r²SCAN predicts that the Ge interstitial near the interface between HfO2/SiO2 and Si0.75Ge0.25(001) strained to Si (2.3 Å into the amorphous SiO2 from interface 4, the lower (001) face of Si0.75Ge0.25 against SiO2, bonded to 3 O at charge +2, bonded to 1 H + 1 O + 1 Si at charge 0) (remark: one site in one model; one charge is only metastable; the defect moves or rebonds away from this site; the same calculation in HSE06 missed its lab check) has a thermodynamic charge transition level ε(+2/0) referenced to the Si0.75Ge0.25 valence band maximum of -0.70 eV and a thermodynamic charge transition level ε(+1/0) referenced to the Si0.75Ge0.25 valence band maximum of -1.04 eV. HISS gives interstitial O near the interface of SiO2 on Si0.75Ge0.25(001) strained to Si (0.8 Å into the Si0.75Ge0.25 from interface 2, bonded to 2 Si at charge 0, bonded to 2 Si at charge -2) (remark: one site in one model; one charge is only metastable; its rebonding leaves an atom further out short of a bond; the same calculation in HSE06 missed its lab check) a thermodynamic charge transition level ε(0/-1) referenced to the Si0.75Ge0.25 valence band maximum of 4.75 eV and a thermodynamic charge transition level ε(0/-2) referenced to the Si0.75Ge0.25 valence band maximum of 2.76 eV. r²SCAN gives Cu on Si's site near the interface of pseudomorphic Si0.75Ge0.25 on Si(001) (site with 4 bonded Si neighbours, 2.0 Å into Si from interface 1) (remark: one site in one model; one charge is only metastable) a thermodynamic charge transition level ε(+1/0) referenced to the Si0.75Ge0.25 valence band maximum of -0.14 eV.